Relaxed structures from a DFT study of the reaction N-AlMe(OiPr)* + N2H4 → N-Al(OiPr)(NHNH2)* + CH4 (co-reactant's ligand exchange; following N-H* + AlMe2(OiPr) → N-AlMe(OiPr)* + CH4; the grafted Al is bonded to one N and one NH2 of the surface) on AlN(10-10), with one NH2 on each top Al and one H on each top N

They can include metastable forms and reference structures, such as a clean host or a free molecule. Learned potentials proposed many of the starting structures, and made any amorphous part.

A slab (Al49C3H45N62O), relaxed in r2SCAN+rVV10 with the first 72 atoms held:
160
Lattice="10.556 0 0 -4.6852 8.7729 0 0 0 32.5" pbc="T T F"
H 1.182 0.505 6
H 3.919 1.971 6
H 6.657 3.428 6
H -1.161 4.895 6
H 1.577 6.352 6
H 4.315 7.818 6
H 2.739 0.37 6.476
H 5.476 1.83 6.475
H 8.215 3.294 6.476
H 0.396 4.754 6.476
H 3.135 6.218 6.476
H 5.872 7.679 6.476
N 1.778 0.233 6.77
N 4.515 1.695 6.77
N 7.253 3.156 6.771
N -0.566 4.62 6.77
N 2.173 6.081 6.771
N 4.91 7.544 6.77
H 8.093 1.277 7.665
H 0.274 2.738 7.665
H 3.012 4.201 7.665
H 5.75 5.662 7.665
H -2.068 7.125 7.665
H 0.67 8.586 7.665
Al 1.391 0.721 8.49
Al 4.128 2.183 8.49
Al 6.866 3.645 8.49
Al -0.952 5.107 8.49
Al 1.786 6.569 8.49
Al 4.524 8.031 8.49
N 8.298 0.921 8.607
N 0.48 2.384 8.607
N 3.218 3.846 8.607
N 5.956 5.308 8.607
N -1.863 6.77 8.607
N 0.875 8.232 8.607
N 3.023 0.95 9.423
N 5.761 2.412 9.423
N -2.057 3.875 9.423
N 0.681 5.337 9.423
N 3.418 6.799 9.423
N -4.4 8.261 9.423
Al 6.633 0.752 9.457
Al 9.371 2.214 9.457
Al 1.553 3.676 9.457
Al 4.29 5.138 9.457
Al 7.028 6.6 9.457
Al -0.79 8.062 9.457
Al 0.003 0.001 11.213
N 6.924 0.212 11.232
Al 2.741 1.463 11.213
N -0.894 1.674 11.232
Al 5.479 2.925 11.213
N 1.843 3.136 11.232
Al -2.339 4.387 11.213
N 4.581 4.598 11.232
Al 0.398 5.849 11.213
N -3.237 6.06 11.232
Al 3.136 7.311 11.213
N -0.499 7.522 11.232
Al 5.278 0.001 12.131
N 1.648 0.213 12.116
Al 8.016 1.463 12.131
N 4.386 1.676 12.116
Al 0.198 2.925 12.131
N 7.124 3.138 12.116
Al 2.936 4.387 12.131
N -0.694 4.6 12.116
Al 5.673 5.849 12.131
N 2.043 6.062 12.116
Al -2.145 7.311 12.131
N 4.781 7.524 12.116
Al 1.373 0.734 13.907
N 8.295 0.942 13.92
Al 4.109 2.192 13.908
N 0.476 2.407 13.917
Al 6.845 3.657 13.905
N 3.213 3.866 13.92
Al -0.971 5.117 13.91
N 5.951 5.332 13.916
Al 1.765 6.58 13.905
N -1.867 6.79 13.921
Al 4.505 8.042 13.909
N 0.869 8.253 13.918
Al 6.646 0.733 14.811
N 3.015 0.943 14.81
Al -1.169 2.196 14.818
N 5.756 2.407 14.802
Al 1.568 3.651 14.82
N 8.489 3.867 14.806
Al 4.308 5.115 14.816
N 0.68 5.331 14.811
Al 7.041 6.579 14.82
N 3.408 6.788 14.807
Al -0.778 8.042 14.818
N -4.402 8.257 14.807
Al 0.006 0.034 16.582
N 6.917 0.204 16.603
Al 2.761 1.494 16.6
N -0.883 1.682 16.606
Al 5.45 2.927 16.589
N 1.838 3.134 16.61
Al 8.19 4.405 16.585
N 4.591 4.602 16.602
Al 0.39 5.861 16.59
N 7.303 6.058 16.608
Al 3.121 7.328 16.582
N -0.493 7.518 16.612
N 1.675 0.193 17.437
N 7.131 3.106 17.427
N -0.696 4.584 17.417
N 4.787 7.532 17.407
Al 5.255 0.037 17.467
Al 8.037 1.432 17.518
N 4.384 1.695 17.472
Al 0.199 2.929 17.54
Al 2.977 4.325 17.52
Al 5.658 5.856 17.538
N 2.069 6.018 17.466
Al -2.135 7.27 17.535
H -0.889 4.993 18.347
H 1.589 0.458 18.423
H 6.947 3.328 18.414
H 1.9 6.336 18.423
H 4.552 7.855 18.355
N 8.311 0.86 19.243
N -1.88 6.628 19.222
N 0.436 2.67 19.33
N 3.268 3.658 19.253
N 5.672 5.534 19.319
N 0.646 8.751 19.331
Al 4.345 1.889 19.405
H -2.675 6.08 19.541
H 9.235 1.106 19.584
H 2.333 3.534 19.654
H 1.584 8.722 19.72
H 0.943 1.915 19.773
H 3.771 4.355 19.799
H 5.818 4.634 19.762
H 7.663 1.268 19.908
H 0.085 8.101 19.872
H -0.227 3.057 19.988
H 5.742 6.276 20
H -1.603 7.222 19.998
O 5.774 2.707 20.113
N 3.01 1.183 20.513
H 8.259 2.979 20.928
H 2.5 1.898 21.025
N 3.225 0.045 21.368
H 7.386 4.431 21.424
C 6.186 2.634 21.459
C 7.515 3.364 21.627
H 6.334 1.574 21.743
H -2.359 8.471 21.691
H 3.75 0.312 22.2
H 4.982 4.285 22.153
H 4.188 2.712 22.309
C 5.143 3.232 22.401
H 7.9 3.251 22.642
H 5.475 3.172 23.441

A slab (Al49C3H45N62O), relaxed in r2SCAN+rVV10 with the first 72 atoms held:
160
Lattice="10.556 0 0 -4.6852 8.7729 0 0 0 32.5" pbc="T T F"
H 1.182 0.505 6
H 3.919 1.971 6
H 6.657 3.428 6
H -1.161 4.895 6
H 1.577 6.352 6
H 4.315 7.818 6
H 2.739 0.37 6.476
H 5.476 1.83 6.475
H 8.215 3.294 6.476
H 0.396 4.754 6.476
H 3.135 6.218 6.476
H 5.872 7.679 6.476
N 1.778 0.233 6.77
N 4.515 1.695 6.77
N 7.253 3.156 6.771
N -0.566 4.62 6.77
N 2.173 6.081 6.771
N 4.91 7.544 6.77
H 8.093 1.277 7.665
H 0.274 2.738 7.665
H 3.012 4.201 7.665
H 5.75 5.662 7.665
H -2.068 7.125 7.665
H 0.67 8.586 7.665
Al 1.391 0.721 8.49
Al 4.128 2.183 8.49
Al 6.866 3.645 8.49
Al -0.952 5.107 8.49
Al 1.786 6.569 8.49
Al 4.524 8.031 8.49
N 8.298 0.921 8.607
N 0.48 2.384 8.607
N 3.218 3.846 8.607
N 5.956 5.308 8.607
N -1.863 6.77 8.607
N 0.875 8.232 8.607
N 3.023 0.95 9.423
N 5.761 2.412 9.423
N -2.057 3.875 9.423
N 0.681 5.337 9.423
N 3.418 6.799 9.423
N -4.4 8.261 9.423
Al 6.633 0.752 9.457
Al 9.371 2.214 9.457
Al 1.553 3.676 9.457
Al 4.29 5.138 9.457
Al 7.028 6.6 9.457
Al -0.79 8.062 9.457
Al 0.003 0.001 11.213
N 6.924 0.212 11.232
Al 2.741 1.463 11.213
N -0.894 1.674 11.232
Al 5.479 2.925 11.213
N 1.843 3.136 11.232
Al -2.339 4.387 11.213
N 4.581 4.598 11.232
Al 0.398 5.849 11.213
N -3.237 6.06 11.232
Al 3.136 7.311 11.213
N -0.499 7.522 11.232
Al 5.278 0.001 12.131
N 1.648 0.213 12.116
Al 8.016 1.463 12.131
N 4.386 1.676 12.116
Al 0.198 2.925 12.131
N 7.124 3.138 12.116
Al 2.936 4.387 12.131
N -0.694 4.6 12.116
Al 5.673 5.849 12.131
N 2.043 6.062 12.116
Al -2.145 7.311 12.131
N 4.781 7.524 12.116
Al 1.372 0.734 13.907
N 8.296 0.942 13.919
Al 4.109 2.193 13.908
N 0.475 2.407 13.917
Al 6.845 3.656 13.908
N 3.213 3.866 13.919
Al -0.972 5.117 13.91
N 5.951 5.331 13.916
Al 1.765 6.579 13.905
N -1.867 6.79 13.919
Al 4.505 8.041 13.909
N 0.87 8.253 13.917
Al 6.647 0.734 14.81
N 3.015 0.944 14.809
Al -1.169 2.196 14.819
N 5.755 2.407 14.805
Al 1.568 3.651 14.82
N -2.066 3.868 14.81
Al 4.31 5.114 14.817
N 0.678 5.33 14.812
Al 7.041 6.578 14.819
N 3.409 6.787 14.807
Al -0.778 8.043 14.813
N -4.402 8.256 14.806
Al 0.002 0.034 16.581
N 6.919 0.205 16.598
Al 2.761 1.495 16.601
N -0.885 1.683 16.605
Al 5.449 2.924 16.598
N 1.837 3.135 16.609
Al 8.188 4.403 16.59
N 4.592 4.6 16.602
Al 0.39 5.865 16.589
N 7.307 6.057 16.607
Al 3.125 7.328 16.581
N -0.494 7.52 16.604
N 1.67 0.198 17.432
N 7.131 3.104 17.431
N -0.698 4.59 17.428
N 4.791 7.526 17.408
Al 5.259 0.037 17.461
Al 8.036 1.43 17.523
N 4.382 1.688 17.483
Al 0.2 2.925 17.544
Al 2.976 4.329 17.517
Al 5.662 5.851 17.543
N 2.068 6.021 17.462
Al -2.138 7.279 17.52
H 1.582 0.457 18.421
H 6.937 3.314 18.418
H -0.86 4.972 18.37
H 1.908 6.338 18.421
H 4.551 7.859 18.352
N 8.315 0.829 19.234
N 3.254 3.663 19.247
N -1.863 6.731 19.246
N 0.428 2.662 19.33
N 5.711 5.509 19.315
N 0.611 8.663 19.326
Al 4.297 1.88 19.42
H 9.23 1.086 19.593
H 2.318 3.545 19.647
H -2.603 6.11 19.569
H 5.819 4.599 19.75
H 0.104 7.856 19.681
H 1.535 8.642 19.746
H 0.928 1.903 19.779
H 3.765 4.343 19.806
H 7.652 1.185 19.912
H -1.796 7.465 19.942
H -0.226 3.054 19.992
H 5.745 6.236 20.015
O 5.764 2.642 20.084
N 2.977 1.202 20.558
H 8.236 3.075 20.747
H 2.499 1.983 20.995
C 6.236 2.581 21.418
H 7.339 4.443 21.418
C 7.536 3.373 21.53
H -2.04 8.281 21.629
H -0.479 8.735 21.577
N 3.26 0.316 21.672
H 6.451 1.527 21.681
H 4.947 4.14 22.158
H 4.305 2.499 22.411
C 5.209 3.109 22.413
H 8.008 3.213 22.501
H 5.618 3.105 23.426

A slab (Al49C3H45N62O), relaxed in r2SCAN+rVV10 with the first 72 atoms held:
160
Lattice="10.556 0 0 -4.6852 8.7729 0 0 0 32.5" pbc="T T F"
H 1.182 0.505 6
H 3.919 1.971 6
H 6.657 3.428 6
H -1.161 4.895 6
H 1.577 6.352 6
H 4.315 7.818 6
H 2.739 0.37 6.476
H 5.476 1.83 6.475
H 8.215 3.294 6.476
H 0.396 4.754 6.476
H 3.135 6.218 6.476
H 5.872 7.679 6.476
N 1.778 0.233 6.77
N 4.515 1.695 6.77
N 7.253 3.156 6.771
N -0.566 4.62 6.77
N 2.173 6.081 6.771
N 4.91 7.544 6.77
H 8.093 1.277 7.665
H 0.274 2.738 7.665
H 3.012 4.201 7.665
H 5.75 5.662 7.665
H -2.068 7.125 7.665
H 0.67 8.586 7.665
Al 1.391 0.721 8.49
Al 4.128 2.183 8.49
Al 6.866 3.645 8.49
Al -0.952 5.107 8.49
Al 1.786 6.569 8.49
Al 4.524 8.031 8.49
N 8.298 0.921 8.607
N 0.48 2.384 8.607
N 3.218 3.846 8.607
N 5.956 5.308 8.607
N -1.863 6.77 8.607
N 0.875 8.232 8.607
N 3.023 0.95 9.423
N 5.761 2.412 9.423
N -2.057 3.875 9.423
N 0.681 5.337 9.423
N 3.418 6.799 9.423
N -4.4 8.261 9.423
Al 6.633 0.752 9.457
Al 9.371 2.214 9.457
Al 1.553 3.676 9.457
Al 4.29 5.138 9.457
Al 7.028 6.6 9.457
Al -0.79 8.062 9.457
Al 0.003 0.001 11.213
N 6.924 0.212 11.232
Al 2.741 1.463 11.213
N -0.894 1.674 11.232
Al 5.479 2.925 11.213
N 1.843 3.136 11.232
Al -2.339 4.387 11.213
N 4.581 4.598 11.232
Al 0.398 5.849 11.213
N -3.237 6.06 11.232
Al 3.136 7.311 11.213
N -0.499 7.522 11.232
Al 5.278 0.001 12.131
N 1.648 0.213 12.116
Al 8.016 1.463 12.131
N 4.386 1.676 12.116
Al 0.198 2.925 12.131
N 7.124 3.138 12.116
Al 2.936 4.387 12.131
N -0.694 4.6 12.116
Al 5.673 5.849 12.131
N 2.043 6.062 12.116
Al -2.145 7.311 12.131
N 4.781 7.524 12.116
Al 1.374 0.734 13.908
N 8.293 0.942 13.92
Al 4.108 2.191 13.91
N 0.475 2.406 13.917
Al 6.843 3.657 13.904
N 3.214 3.866 13.919
Al -0.972 5.116 13.909
N 5.951 5.332 13.914
Al 1.765 6.581 13.903
N -1.865 6.791 13.922
Al 4.505 8.043 13.909
N 0.868 8.253 13.92
Al 6.644 0.735 14.815
N 3.015 0.942 14.815
Al -1.169 2.194 14.818
N 5.755 2.408 14.803
Al 1.569 3.648 14.819
N 8.487 3.866 14.802
Al 4.309 5.117 14.814
N 0.68 5.329 14.808
Al -3.515 6.581 14.817
N 3.407 6.79 14.805
Al -0.778 8.042 14.823
N -4.402 8.258 14.806
Al 0.008 0.029 16.585
N 6.912 0.209 16.608
Al 2.761 1.487 16.61
N -0.882 1.676 16.604
Al 5.45 2.93 16.592
N 1.841 3.13 16.608
Al 8.181 4.407 16.578
N 4.595 4.607 16.599
Al 0.394 5.864 16.581
N 7.304 6.064 16.603
Al 3.12 7.333 16.578
N -0.487 7.52 16.623
N 7.133 3.108 17.43
N -0.694 4.576 17.39
N 4.783 7.53 17.402
Al 5.253 0.053 17.481
N 1.676 0.177 17.45
Al 8.039 1.433 17.524
N 4.38 1.707 17.48
Al 0.204 2.921 17.534
Al 2.978 4.331 17.51
Al 5.661 5.861 17.537
N 2.068 6.021 17.456
Al -2.124 7.259 17.541
H -0.911 4.924 18.329
H 4.546 7.867 18.345
H 1.595 0.455 18.435
H 6.935 3.316 18.418
H 1.916 6.338 18.417
N 8.327 0.829 19.232
N 3.284 3.718 19.25
N 0.442 2.694 19.322
N 5.764 5.584 19.319
N -1.875 6.686 19.257
N 0.602 8.747 19.349
Al 4.328 1.937 19.422
H 9.25 1.056 19.592
H 2.364 3.611 19.684
H -2.652 6.171 19.662
H -1.02 6.434 19.729
H 1.008 1.972 19.755
H 3.817 4.409 19.776
H 5.87 4.686 19.777
H -0.059 8.139 19.819
H 1.498 8.65 19.814
H 7.675 1.173 19.926
H -0.272 2.978 19.979
H 5.595 6.311 19.999
O 5.789 2.731 20.078
N 2.983 1.285 20.521
H 8.269 3.138 20.694
H -1.902 8.108 20.899
H 2.459 2.011 20.993
N 2.992 0.173 21.439
C 6.293 2.615 21.394
H 7.388 4.478 21.446
C 7.592 3.406 21.508
H 6.515 1.552 21.612
H 3.922 0.054 21.835
H 5.04 4.147 22.246
H 4.366 2.514 22.39
C 5.286 3.097 22.433
H 8.092 3.208 22.458
H 5.701 3.02 23.44

A slab (Al49C3H45N62O), relaxed in r2SCAN+rVV10 with the first 72 atoms held:
160
Lattice="10.556 0 0 -4.6852 8.7729 0 0 0 32.5" pbc="T T F"
H 1.182 0.505 6
H 3.92 1.971 6
H 6.657 3.428 6
H -1.161 4.895 6
H 1.577 6.352 6
H 4.315 7.818 6
H 2.739 0.37 6.476
H 5.476 1.83 6.475
H 8.215 3.294 6.476
H 0.396 4.754 6.476
H 3.135 6.218 6.476
H 5.872 7.679 6.476
N 1.778 0.233 6.77
N 4.515 1.695 6.77
N 7.253 3.156 6.77
N -0.566 4.62 6.77
N 2.173 6.081 6.771
N 4.91 7.544 6.77
H 8.093 1.277 7.665
H 0.274 2.738 7.665
H 3.012 4.201 7.665
H 5.75 5.662 7.665
H -2.068 7.125 7.665
H 0.67 8.586 7.665
Al 1.391 0.721 8.49
Al 4.128 2.183 8.49
Al 6.866 3.645 8.49
Al -0.952 5.107 8.49
Al 1.786 6.569 8.49
Al 4.524 8.031 8.49
N 8.298 0.921 8.608
N 0.48 2.384 8.607
N 3.218 3.846 8.607
N 5.956 5.308 8.607
N -1.863 6.77 8.607
N 0.875 8.232 8.607
N 3.023 0.95 9.423
N 5.761 2.412 9.423
N -2.057 3.875 9.423
N 0.681 5.337 9.423
N 3.418 6.799 9.423
N -4.4 8.261 9.423
Al 6.633 0.752 9.457
Al 9.371 2.214 9.457
Al 1.553 3.676 9.457
Al 4.29 5.138 9.457
Al 7.028 6.6 9.457
Al -0.79 8.062 9.457
Al 0.003 0.001 11.213
N 6.924 0.212 11.232
Al 2.741 1.463 11.213
N -0.894 1.674 11.232
Al 5.479 2.925 11.213
N 1.844 3.136 11.232
Al -2.339 4.387 11.213
N 4.581 4.598 11.232
Al 0.398 5.849 11.213
N -3.237 6.06 11.232
Al 3.136 7.311 11.213
N -0.499 7.522 11.232
Al 5.278 0.001 12.131
N 1.648 0.214 12.116
Al 8.016 1.463 12.131
N 4.386 1.676 12.116
Al 0.198 2.925 12.131
N 7.124 3.138 12.116
Al 2.936 4.387 12.131
N -0.694 4.6 12.116
Al 5.673 5.849 12.131
N 2.043 6.062 12.116
Al -2.145 7.311 12.131
N 4.781 7.524 12.116
Al 1.373 0.734 13.907
N 8.295 0.942 13.92
Al 4.109 2.192 13.908
N 0.475 2.407 13.917
Al 6.845 3.658 13.906
N 3.213 3.866 13.92
Al -0.972 5.117 13.91
N 5.95 5.332 13.916
Al 1.765 6.58 13.905
N -1.867 6.79 13.921
Al 4.505 8.042 13.909
N 0.869 8.253 13.918
Al 6.646 0.734 14.812
N 3.015 0.943 14.81
Al -1.169 2.196 14.818
N 5.756 2.407 14.802
Al 1.568 3.652 14.821
N 8.488 3.867 14.806
Al 4.308 5.115 14.816
N 0.679 5.331 14.811
Al 7.041 6.579 14.82
N 3.408 6.788 14.808
Al -0.778 8.042 14.818
N -4.402 8.257 14.807
Al 0.005 0.035 16.582
N 6.917 0.205 16.603
Al 2.76 1.494 16.6
N -0.883 1.682 16.606
Al 5.449 2.928 16.59
N 1.837 3.134 16.609
Al 8.189 4.406 16.585
N 4.59 4.602 16.602
Al 0.39 5.862 16.591
N 7.303 6.058 16.608
Al 3.121 7.328 16.582
N -0.494 7.519 16.612
N 1.674 0.193 17.437
N 7.13 3.107 17.428
N -0.697 4.584 17.417
N 4.787 7.532 17.407
Al 5.254 0.038 17.467
Al 8.037 1.433 17.519
N 4.383 1.696 17.471
Al 0.199 2.929 17.54
Al 2.976 4.326 17.521
Al 5.657 5.856 17.538
N 2.068 6.019 17.466
Al -2.135 7.27 17.536
H -0.89 4.994 18.346
H 1.589 0.459 18.424
H 6.946 3.328 18.414
H 1.9 6.336 18.424
H 4.552 7.858 18.353
N 8.318 0.858 19.241
N -1.88 6.626 19.222
N 0.434 2.67 19.329
N 3.268 3.658 19.253
N 5.671 5.538 19.319
N 0.647 8.752 19.331
Al 4.344 1.891 19.406
H -2.677 6.081 19.541
H 9.241 1.115 19.58
H 2.334 3.534 19.655
H 1.584 8.719 19.722
H 0.941 1.916 19.775
H 3.772 4.355 19.799
H 5.819 4.64 19.768
H 7.67 1.252 19.912
H 0.084 8.104 19.873
H -0.221 3.066 19.989
H 5.732 6.284 19.997
H -1.6 7.219 19.997
O 5.77 2.711 20.115
N 3.008 1.181 20.51
H 8.256 3.019 20.881
H 2.5 1.896 21.025
N 3.225 0.043 21.364
C 6.206 2.611 21.451
H 7.37 4.432 21.458
C 7.525 3.361 21.614
H 6.378 1.546 21.706
H -2.359 8.467 21.687
H 3.749 0.309 22.197
H 4.985 4.22 22.208
H 4.222 2.63 22.335
C 5.169 3.164 22.426
H 7.938 3.215 22.615
H 5.519 3.083 23.458

A slab (Al49C3H45N62O), relaxed in r2SCAN+rVV10 with the first 72 atoms held:
160
Lattice="10.556 0 0 -4.6852 8.7729 0 0 0 32.5" pbc="T T F"
H 1.182 0.505 6
H 3.92 1.971 6
H 6.657 3.428 6
H -1.161 4.895 6
H 1.577 6.352 6
H 4.315 7.818 6
H 2.739 0.37 6.476
H 5.476 1.83 6.475
H 8.215 3.294 6.476
H 0.396 4.754 6.476
H 3.135 6.218 6.476
H 5.872 7.679 6.476
N 1.778 0.233 6.77
N 4.515 1.695 6.77
N 7.253 3.156 6.77
N -0.566 4.62 6.77
N 2.173 6.081 6.771
N 4.91 7.544 6.77
H 8.093 1.277 7.665
H 0.274 2.738 7.665
H 3.012 4.201 7.665
H 5.75 5.662 7.665
H -2.068 7.125 7.665
H 0.67 8.586 7.665
Al 1.391 0.721 8.49
Al 4.128 2.183 8.49
Al 6.866 3.645 8.49
Al -0.952 5.107 8.49
Al 1.786 6.569 8.49
Al 4.524 8.031 8.49
N 8.298 0.921 8.608
N 0.48 2.384 8.607
N 3.218 3.846 8.607
N 5.956 5.308 8.607
N -1.863 6.77 8.607
N 0.875 8.232 8.607
N 3.023 0.95 9.423
N 5.761 2.412 9.423
N -2.057 3.875 9.423
N 0.681 5.337 9.423
N 3.418 6.799 9.423
N -4.4 8.261 9.423
Al 6.633 0.752 9.457
Al 9.371 2.214 9.457
Al 1.553 3.676 9.457
Al 4.29 5.138 9.457
Al 7.028 6.6 9.457
Al -0.79 8.062 9.457
Al 0.003 0.001 11.213
N 6.924 0.212 11.232
Al 2.741 1.463 11.213
N -0.894 1.674 11.232
Al 5.479 2.925 11.213
N 1.844 3.136 11.232
Al -2.339 4.387 11.213
N 4.581 4.598 11.232
Al 0.398 5.849 11.213
N -3.237 6.06 11.232
Al 3.136 7.311 11.213
N -0.499 7.522 11.232
Al 5.278 0.001 12.131
N 1.648 0.214 12.116
Al 8.016 1.463 12.131
N 4.386 1.676 12.116
Al 0.198 2.925 12.131
N 7.124 3.138 12.116
Al 2.936 4.387 12.131
N -0.694 4.6 12.116
Al 5.673 5.849 12.131
N 2.043 6.062 12.116
Al -2.145 7.311 12.131
N 4.781 7.524 12.116
Al 1.369 0.734 13.905
N 8.294 0.943 13.924
Al 4.11 2.184 13.913
N 0.469 2.405 13.918
Al 6.846 3.656 13.904
N 3.213 3.864 13.92
Al -0.967 5.12 13.907
N 5.956 5.335 13.917
Al 1.763 6.581 13.907
N -1.861 6.793 13.919
Al 4.498 8.042 13.907
N 0.872 8.255 13.922
Al 6.641 0.736 14.828
N 3 0.939 14.796
Al -1.171 2.194 14.822
N 5.764 2.414 14.793
Al 1.567 3.647 14.816
N -2.062 3.869 14.806
Al 4.309 5.112 14.805
N 0.679 5.328 14.811
Al -3.506 6.588 14.806
N 3.41 6.786 14.811
Al -0.773 8.052 14.831
N 6.145 8.256 14.81
Al -0.012 0.034 16.579
N 6.93 0.209 16.618
Al 2.789 1.481 16.605
N -0.888 1.686 16.627
Al 5.427 2.886 16.598
N 1.837 3.127 16.604
Al -2.353 4.411 16.572
N 4.596 4.602 16.598
Al 0.389 5.88 16.587
N -3.231 6.071 16.601
Al 3.108 7.331 16.585
N -0.49 7.525 16.617
N 1.648 0.192 17.435
N 4.382 1.67 17.429
N 7.125 3.128 17.419
N -0.691 4.589 17.429
N 4.786 7.509 17.428
Al 8.021 1.443 17.525
Al 0.213 2.932 17.54
Al 2.963 4.342 17.475
Al 5.682 5.851 17.455
N 2.067 6.01 17.45
Al -2.117 7.295 17.532
Al 5.253 0.069 17.562
H 1.532 0.474 18.409
H 6.959 3.346 18.402
H -0.913 4.968 18.361
H 1.868 6.335 18.402
H 4.582 7.853 18.374
H 3.747 2.855 19.052
N 8.326 1.017 19.294
N 3.339 3.786 19.256
N 5.924 5.511 19.309
N -1.803 6.753 19.258
N 0.911 8.232 19.278
N 0.492 2.734 19.35
H 6.859 5.156 19.502
H -0.87 7.023 19.573
H 1.874 8.099 19.563
H 9.09 1.56 19.687
H 2.417 3.58 19.665
H 5.902 6.429 19.789
H 7.524 1.128 19.906
H 0.802 1.912 19.85
H -0.074 3.279 19.989
H -2.44 6.957 20.017
H 0.466 8.76 20.021
Al 4.528 4.727 20.374
H 4.281 8.239 20.609
N 3.751 6.3 20.858
H 7.816 3.323 21.07
N 4.652 7.405 21.068
H 2.84 6.466 21.266
O 5.212 3.528 21.398
H 7.563 4.963 21.703
C 7.538 3.898 21.958
H 4.762 7.601 22.059
C 6.148 3.491 22.44
H 8.291 3.723 22.73
H 6.205 2.448 22.789
H 5.659 5.408 23.296
C 5.7 4.359 23.608
H 4.704 4.063 23.94
H 6.389 4.279 24.451
